According to r2SCAN+rVV10 shifted to the HSE06 gap, Zr₃Rb₄Te₁₆ (C2/c) has a computed absorption edge offset above Eg of 0.10 eV, a lowest photon energy with direct absorption coefficient α_dir ≥ 10 μm⁻¹ of 1.93 eV, a coefficient of direct absorption for 589 nm light of 19 per μm and an ideal solar cell efficiency for a 0.5 μm thick absorber with direct absorption only of 28.7 %.

At the r2SCAN+U shifted to the HSE06 gap level, MoYBa₂O₆ (I4/mmm) shows a computed absorption edge offset above Eg of 1.67 eV, a lowest photon energy with direct absorption coefficient α_dir ≥ 10 μm⁻¹ of 3.17 eV, a coefficient of direct absorption for 589 nm light of 0.070 per μm and an ideal solar cell efficiency for a 0.5 μm thick absorber with direct absorption only of 4.2 %.